Calculated properties

Hg₂GeTe₄ in I-4, No. 82 / r2SCAN+rVV10 / mass density 7.15 g cm⁻³ / energy above the lowest-energy combination of other phases -15 meV atom⁻¹ / energy of cohesion 2.33 eV per atom
Sr₃PbS₄ in Pm-3m, No. 221 / r2SCAN+rVV10 / mass density 4.61 g cm⁻³ / energy above the lowest-energy combination of other phases -2 meV atom⁻¹ / energy of cohesion 4.70 eV per atom